DFT results

crystal  symmetry  system  method  result
SnGeO4  Cmmm  -1.2% biaxial strain in the (100) plane  DFT (r2SCAN)  longest center-to-vertex distance in the Ge coordination polyhedron 1.919 Å; relative change in the (100) interplanar spacing 0.559 %
cubic PdTa3  Pm-3n  -  SevenNet-0 (machine-learned potential)  isotropic aggregate VP 3.970 km/s; transverse sound velocity vt of the polycrystalline aggregate 1.424 km/s; elastic Debye temperature θD 185.1 K
monoclinic MgCa5  C2/m  -  DFT (LDA)  atomic volume 37 Å3/atom
hexagonal Hf5Ge3  P6_3/mcm  -  PET-OMat-S (machine-learned potential)  atomic volume 19 Å3/atom